Computed values

r²SCAN gives interstitial Ar (Ar(i)) diffusion in Ti5Si3 (P6_3/mcm) (rate-limiting saddle for three-dimensional diffusion, Ar bonded to 5 Ti and 2 Si, with host Ti and Si atoms pushed off their ideal sites) a ħω_min of the three Ar normal modes (frozen host) of 25 meV, an Ar LVM energy (middle of 3 modes, fixed host) of 30 meV and a highest vibrational mode energy ħω of Ar (host atoms fixed) of 40 meV.
r²SCAN gives interstitial Ar in TiSi2 (Cmcm) (another low site, Ar takes a site of Si and pushes that atom out, Ar next to 2 Ti and 7 Si, host Si displaced off the lattice sites, 0.69 Å from the nearest ideal Si site) a ħω_min of the three Ar normal modes (frozen host) of 26 meV, an Ar LVM energy (middle of 3 modes, fixed host) of 27 meV and a highest vibrational mode energy ħω of Ar (host atoms fixed) of 46 meV.